Simulation summary

Crystal; Space group; Case; Functional; O Bader charge q (ground state) [e]; Defect-induced change in the Bader charge on oxygen [e]
InGaZnO4; No. 10; tin-vacancy pair (Sn_Ga–Vac_Zn), Ga and Zn ordered in rows, charge -1, atom: O with 2 Ga at 1.83 to 1.84 Å and 1 Zn at 2.12 Å, 2.1 Å from the defect; DFT-r2SCAN; -1.27; 0.03